ordered BaSe0.5S0.25Te0.25 [Pmmm, orthorhombic] was studied in MGGAC (remark: doubtful), where its electron effective mass m* equals 0.43 m_0. Within r2SCAN+rVV10, the Ti-Fe-Zn-In compound Ti6Fe4ZnIn [I4/mmm, tetragonal] is found to have a N(E) within ~0.4 eV of E_F of 0.583 states/eV per atom and a ΔE_mix vs. P4/mmm Ti3Fe2Zn and P4/mmm Ti3Fe2In of 18.49 meV per atom. Within SOGGA, KNa2Au3SbP [R3m, rhombohedral] (remark: without LO-TO splitting) is found to have a top zone-centre optical mode of 334 cm-1. Within OFR2, the W-Ni-Al compound WNi2Al3 [P4/mmm, tetragonal] is found to have a heat of formation of -0.42 eV/atom.